According to PET-OMAD-S (machine-learned potential), In3Ga2AlN6 (Cm) has a bulk modulus of 156 GPa.
At the PBEsol level, Al substituting for Mo in WMoO2S2 (P-6m2) (under -1% of biaxial strain in the (0001) plane (on the ordered crystal's own axes), 1 in 4) (remark: doubtful: it includes the strain energy of another functional's geometry) shows a substitution energy of 1.2 eV.